Simulation summary

| formula | symmetry | system | theory | remark | result |
|---|---|---|---|---|---|
| FeS | #187 | at p = 12 GPa | PBEsol | not the ground state | orbital moment of the most magnetic element 0.040 μB |
| Nb2Co4Si3 | #164 | in the unit cell of Nb2Co4Al3 | r2SCAN | doubtful | orbital moment of the most magnetic element 0.040 μB |
| LaCo | #194 | ε_biax = +1% in the (0001) plane, all other strains zero | PBEsol | - | orbital moment of the most magnetic element 0.029 μB; energy relative to the unstrained cell 1.888 meV/atom; mean in-plane stress, positive in tension 1.592 GPa |
| NbFeAs | #189 | - | LDA | not the ground state | orbital moment of the most magnetic element 0.015 μB; Poisson's ratio (Hill average) 0.324; longitudinal speed of sound in a polycrystal 6.364 km/s; transverse speed of sound in a polycrystal 3.251 km/s; elastic Debye temperature 456.6 K |